Calculated properties

Formula & Symmetry & Case & Theory & Remark & Result \\
\hline
BaHOI & P63mc & - & SG4 & - & static relative permittivity 7.8 \\
V3S2 & I4/mmm & on the lattice of Ta3S2 & GGA-PBEsol & - & electronic DOS in a window of about ±0.2 eV centered on the Fermi energy 0.942 states/eV per atom \\
TaNb2Mo3 & Cmmm & - & GGA-PBEsol & without LO-TO splitting & top zone-centre optical mode 245 cm-1 \\
RuNi2Cu & P-6m2 & -2.25% uniaxial strain along [1-100], other dimensions held & HISS & - & electronic DOS in a window of about ±0.2 eV centered on the Fermi energy 0.566 states/eV per atom; avg. Fermi velocity vF 5.498 10⁵ m/s \\
LaPdIn2Si & Imm2 & - & GGA-PBEsol & - & atomic volume 21.5 A^3/atom \\
H4SnNCl3 & R3 & - & DD-r²SCANH & - & computed minimum direct band gap 4.867 eV \\
LaYCdZn & P4mm & - & HSE & - & bulk modulus B 51 GPa \\
Zr2Pd & I4/mmm & on the lattice of Ti2Pd & LDA & doubtful: the cell isn't fully relaxed & electronic DOS in a window of about ±0.2 eV centered on the Fermi energy 0.878 states/eV per atom; avg. Fermi velocity vF 4.158 10⁵ m/s \\